Crystal, System, Theory, Remark, Result
the gas-phase dissociation MoOCl(NH2) → MoOCl + NH2, -, B2GP-PLYP-D3(BJ)//ωB97X-D3(BJ), not checked against measurements; a ground state's spin is unsure, bond dissociation energy at 0 K 3.74 eV
gaseous RuHCl3⁻, "doublet, anion of: trichlorohydridoruthenium", r2SCAN-D4//ωB97X-D3(BJ), a ground state's spin is unsure, electronic energy of the quartet relative to the doublet -0.09 eV
amorphous InGaZnO4 of low density (5.24 g/cm³), "O atom (bonded to 2 Ga and 1 Zn; 2.80 Å from the defect) at an O vacancy holding one H (charge +1; as H on metal; the missing O was bonded to 2 In and 1 Ga; nearest metals Ga at 1.8 Å, In at 2.3 Å, In at 2.4 Å, Ga at 3.3 Å and In at 3.4 Å)", DFT-r2SCAN, such values missed their lab check; a learned potential made the glass, quadrupole coupling C_Q of ¹⁷O 5.42 MHz; field-gradient asymmetry η 0.35
amorphous SiO2 surface at a coverage of 4.1 OH per nm², "C atom (in a molecule with no bond to the surface; bonded to 3 H and C; one of 2 alike) of intact adsorbed acetone, adsorbed at an areal density of 0.69/nm²", r2SCAN ΔSCF on r2SCAN+rVV10 geometries, "its lab check passed, but had no case like this; one small patch, and a learned potential made the glass; the surface is metastable, as it has a lower form; at best metastable, as a reacted form is lower", "core-level C 1s binding energy (from the vacuum level of the adsorbate-free surface, calibrated to one measured line) 291.05 eV"